rev-vdW-DF2 gives Ta(110) with one Ta atom 2.2 Å below the surface replaced by Si a Δz of Si from the topmost clean-surface atoms (positive outward) of -2.49 Å, a deviation of the silicon atom from the regular lattice position of 0.25 Å, a nearest-neighbor Si–Ta distance of 2.72 Å, a q_Bader(Si) of -0.89 e and a Δr_max (host atoms) of 0.19 Å.

RPBE on rescaled r²SCAN geometries gives a free-standing 0.71 nm thick (0001) film of WC (space group P-6m2) (5 atomic layers, both faces W-terminated) (remark: this method missed its lab check on elements' work functions) a workfunction ϕ of 4.78 eV.

B3LYP-D4/C-PCM predicts that the second transition state in the aqueous cleavage of the Si-C bond of Si(OH)3-CH2SiH3 (a cluster model of SiC or SiCO) by F⁻ (6 further explicit waters, etchant at 1 mol/L, associative path; at this point: Si-C breaks and H transfer) has a Si–C distance to the leaving group of 2.772 Å and an imaginary frequency (absolute value) of 374 cm^-1.

r²SCAN predicts that zirconium diboride (space group P6/mmm) (AlB2-type structure, in shear on (11-22) along [11-2-3], other stresses relaxed) has a bond length d of the most stretched B–B pair at a shear strain of 17.5% of 1.976 Å.

HISS predicts that near-interfacial V_O in an amorphous Al2O3/In3GaZn2O8 bilayer, both layers amorphous (0.1 Å into the amorphous In3GaZn2O8 from interface 1, at a site bonded to 1 Al + 1 Ga + 1 In) (remark: one site in one model; one charge is only metastable; the glass itself may hold the carrier; a lower structure may be missing; the same calculation in HSE06 missed its lab check) has a (+2/0) charge transition level above the VBM of amorphous In3GaZn2O8 of 3.62 eV.

r²SCAN predicts that GaAs (space group F-43m) (in uniaxial strain normal to (100), lateral lattice held) has a longitudinal elastic constant CL in the small-strain limit of 116 GPa.

ωB97X-D3(BJ) gives gaseous SiF(OH)⁻ (doublet, anion of: fluoro(hydroxo)silicon) (remark: more diffuse functions might bind the anion more; the ion is at best metastable) a charge on the Si atom from Hirshfeld population analysis (HPA) of -0.39 e, a charge on the F atom from Hirshfeld population analysis (HPA) of -0.32 e, a Hirshfeld charge on the OH ligand of -0.29 e, a Hirshfeld spin density on Si of 0.87, a Hirshfeld spin density on F of 0.05 and a Hirshfeld spin density on the hydroxide ligand of 0.08.

optB88-vdW//rev-vdW-DF2 predicts that the reaction CH2OH* → CH2* + OH* on Co/Si-terminated CoSi(100) (remark: the same calculation in rev-vdW-DF2 missed its lab check) has an activation barrier relative to the adsorbed reactant of 0.15 eV.

transition-state theory on HSE06-D3(BJ)//r²SCAN+rVV10 gives the reaction [C6H5S]* + Hf(NMe2)4 → NMe2* + [C6H5S]Hf(NMe2)3 (Hf(NMe2)4 = tetrakis(dimethylamido)hafnium) at a full inhibitor layer of benzenethiol (bound by PhSH + OH* → C6H5S* + H2O; 4.2 per nm²), less one molecule per cell, on non-crystalline HfO2 with 6.7 surface OH groups per square nanometer (1.19 nm² cell, gas at 10 Pa) (remark: not checked against measurements; from a constrained structure, not a true saddle; one patch of a glass that a learned potential made; the separated products may be too high; the true top may be higher; with estimated vibrations) a log10 of the site-normalised net rate (s⁻¹) at 150 °C, parallel reactions not considered of 0.9, a log10 of the site-normalised net rate (s⁻¹) at 250 °C, parallel reactions not considered of -0.4 and a log10 of the site-normalised net rate (s⁻¹) at 350 °C, parallel reactions not considered of -1.3.

RPBE//rev-vdW-DF2 gives the reaction Co(CH2CHCH2)* → Co* + CH2CHCH2* on Si-terminated CoSi2(111) (remark: this method puts whole depositions too far uphill) a ΔE_rxn (species adsorbed separately) of 0.67 eV.

r²SCAN predicts that carbon in an interstitial position in Al3Hf (space group I4/mmm) (D022 structure) (remark: not checked against measurements) has a ΔEf relative to the most stable C site (Al-rich limit set by E_f = 0 for a native defect) of 0.00 eV, a ΔEf relative to the most stable C site (Hf-rich limit set by E_f = 0 for a native defect) of 0.00 eV and a defect formation energy relative to the lowest-energy C site, with chemical potentials halfway between their extremes of 0.00 eV.

r²SCAN on r²SCAN+rVV10 geometries predicts that the reaction Si-O + HCl → Si-Cl + H-O of one molecule with one Si-O bond in amorphous silicon oxycarbide with 9% C and no H (modelled as Si42C10O64) (at one 1.7 Å bond picked for a low transition state, with the attacked Si bonded to 3 O and 1 C, and the leaving O to 2 Si at an angle of 125° to the bond) (remark: not checked against measurements; the glass is a bond-switching model) has an initial-state energy (molecule next to the bond) referenced to the free gas and the bare glass of -0.23 eV.